SrAu₂SnSe₄(010) slab (space group I222), 11.8 Å thin film by HSE06 -> electron affinity (EA) 3.95 eV
ordered Si₀.₅Ge₀.₂₅Sn₀.₂₅(100) slab (space group Ama2), 10.0-Å-thick slab passivated with hydrogen by HSE06 -> computed band gap 1.39 eV